First-principles data

- CaAu [Pm-3m]: DFT-r2SCAN volumetric mass density 8.40 g/cc, signed distance to the hull of all other phases (positive above) 38 meV per atom, energy of cohesion 3.57 eV/atom, N(E_F) 0.66 per eV per atom
- rhombohedral LaGaO3: DFT-r2SCAN volumetric mass density 7.23 g/cc, signed distance to the hull of all other phases (positive above) -15 meV per atom, energy of cohesion 6.02 eV/atom; vs experimental value: LaGaO3 (perovskite, Pnma): density = 7.208 g/cm³ (from unit-cell volume)
- LiCa2SiN3 [C2/c]: DFT-r2SCAN volumetric mass density 2.99 g/cc, signed distance to the hull of all other phases (positive above) 27 meV per atom, energy of cohesion 4.76 eV/atom
- CaPt3P [P4mm]: DFT-r2SCAN volumetric mass density 12.48 g/cc, signed distance to the hull of all other phases (positive above) -53 meV per atom, energy of cohesion 5.47 eV/atom, N(E_F) 0.50 per eV per atom
- La2In2Te [P63/mmc]: r2SCAN+rVV10 volumetric mass density 6.59 g/cc, signed distance to the hull of all other phases (positive above) -1 meV per atom, energy of cohesion 4.39 eV/atom, N(E_F) 0.15 per eV per atom
- TlIO3 [R3m]: r2SCAN+rVV10 volumetric mass density 7.08 g/cc, signed distance to the hull of all other phases (positive above) -3 meV per atom, energy of cohesion 3.08 eV/atom; vs experimental value: density = 6.8 g/cm³ (trigonal)
- Ca3PtN4 [Immm]: r2SCAN+rVV10 volumetric mass density 5.97 g/cc, signed distance to the hull of all other phases (positive above) 228 meV per atom, energy of cohesion 4.59 eV/atom, N(E_F) 0.10 per eV per atom
- BeAl2C2 [P63/mmc]: DFT-r2SCAN volumetric mass density 2.85 g/cc, signed distance to the hull of all other phases (positive above) 131 meV per atom, energy of cohesion 5.35 eV/atom